RPBE predicts that Ru diffusion along the fcc Cu Σ3[1-10](111) STGB (remark: the same calculation in r2SCAN missed its lab check) has a migration barrier of the pair of substitutional Ru and a vacancy on Cu sites (along [1-10]) of 1.13 eV and a migration barrier of the pair of substitutional Ru and a vacancy on Cu sites (along [11-2]) of 1.13 eV.